When interstitial Na at the coherent twin boundary on (111) in Ge (Fd-3m) (charge +1, relative to its lowest site in the bulk) is calculated with HSE06 on r²SCAN geometries (VASP) (remark: not checked against measurements), the E_site at d = 0.0 Å from the fault center (next to 6 Ge) is -0.542 eV.
When interstitial Na at the intrinsic stacking fault on (111) in GaP (F-43m) (charge +1, relative to its lowest site in the bulk on the polar fault's lower-energy side) is calculated with HSE06 on r²SCAN geometries (VASP) (remark: not checked against measurements; uncertain by about 0.005 eV from the potential step across the fault), the site energy at 1.5 Å from the fault center toward the cation face, next to 3 P and 3 Ga is -0.554 eV.
When substitutional Pb on the Ru site at the (111) intrinsic stacking fault in ruthenium (Fm-3m) (relative to its site in the bulk) is calculated with RPBE on rescaled r²SCAN geometries (VASP) (remark: not checked against measurements; the reference site may not be converged), the site energy at 1.1 Å from the fault center (hexagonal stacking) is 0.964 eV, the relative energy of the site with local cubic stacking at a distance of 3.2 Å from the middle of the fault is 0.269 eV and the relative energy of the site with local cubic stacking at a distance of 5.4 Å from the middle of the fault is -0.068 eV.
When substitutional In on the Si site at the (111) intrinsic stacking fault in silicon (Fd-3m) (charge -1, relative to its site in the bulk) is calculated with r²SCAN (VASP) (remark: not checked against measurements), the site energy at 0.4 Å from the fault center (hexagonal stacking) is -0.110 eV, the site energy at 2.8 Å from the fault center (hexagonal stacking) is -0.071 eV, the relative energy of the site with local cubic stacking at a distance of 3.6 Å from the middle of the fault is -0.031 eV, the relative energy of the site with local cubic stacking at a distance of 5.9 Å from the middle of the fault is 0.004 eV and the relative energy of the site with local cubic stacking at a distance of 9.8 Å from the middle of the fault is -0.001 eV.
We ran r²SCAN (VASP) on Si on C's site at the triple Shockley stacking fault (5,3) on (0001) in SiC (P63mc) (4H polytype, Zhdanov numbers counted towards the Si face, charge 0, relative to its cubic site in the bulk) (remark: not checked against measurements) and found that its site energy ΔE in a cubic stacking environment, 0.9 Å from the centre of the planar defect towards the cation-terminated face is 0.006 eV, its relative energy of the site in a cubic-stacked layer 1.6 Å from the fault centre towards the anion-terminated face is 0.034 eV, its site energy at 3.5 Å from the fault center toward the cation face (hexagonal stacking) is 0.034 eV, its relative energy of the site in a cubic-stacked layer 4.1 Å from the fault centre towards the anion-terminated face is 0.031 eV and its relative energy of the site in a hexagonally stacked layer 14.2 Å from the fault centre towards the anion-terminated face is 0.043 eV.
When Ge substituting for P at the (111) coherent twin boundary in indium phosphide (F-43m) (a rotation twin, charge -1, relative to its site in the bulk on the polar fault's lower-energy side) is calculated with PBEsol on rescaled r²SCAN geometries (VASP) (remark: not checked against measurements; uncertain by about 0.005 eV from the potential step across the fault), the site energy at 1.3 Å from the fault center toward the cation face (hexagonal stacking) is 0.021 eV and the relative energy of the site in a cubic-stacked layer 2.1 Å from the fault centre towards the anion-terminated face is 0.009 eV.
We ran r²SCAN (VASP) on As substituting for Ga at the (111) coherent twin boundary in gallium arsenide (F-43m) (a rotation twin, charge 0, relative to its site in the bulk) (remark: not checked against measurements) and found that its relative energy of the site in a hexagonally stacked layer 1.2 Å from the fault centre towards the anion-terminated face is -0.059 eV, its site energy ΔE in a cubic stacking environment, 2.0 Å from the centre of the planar defect towards the cation-terminated face is -0.123 eV, its relative energy of the site in a cubic-stacked layer 4.5 Å from the fault centre towards the anion-terminated face is 0.007 eV and its site energy ΔE in a cubic stacking environment, 5.3 Å from the centre of the planar defect towards the cation-terminated face is 0.002 eV.
When substitutional As on the In site at the (111) intrinsic stacking fault in indium antimonide (F-43m) (charge 0, relative to its site in the bulk) is calculated with HSE06 on r²SCAN geometries (VASP) (remark: not checked against measurements; the reference site may not be converged), the site energy at 0.5 Å from the fault center toward the cation face (hexagonal stacking) is -0.029 eV and the relative energy of the site in a hexagonally stacked layer 3.3 Å from the fault centre towards the anion-terminated face is -0.005 eV.